{"formula": "bare Cu(100)", "case": "surface Cu atom (bonded to 8 Cu, and to 2 C of the adsorbate; 0.1 Å above the adsorbate-free surface's top heavy atom; one of 2 alike) beside reacted MgCp2 (split into C5H5Mg (on Cu) and C5H5 (on Cu)), coverage 0.99 per nm²", "xc": "r2SCAN ΔSCF on r2SCAN+rVV10 geometries", "remark": "its lab check passed, but had no case like this; other products may be lower", "BE(Cu 2p3/2) relative to the Fermi edge with single-line experimental calibration [eV]": 932.66, "Cu 2p3/2 BE shift from the substrate signal [eV]": -0.15, "Cu 2p3/2 BE shift from the substrate line (initial-state part only) [eV]": -0.32, "final-state contribution to the Cu 2p3/2 core-level shift relative to the substrate peak [eV]": 0.17}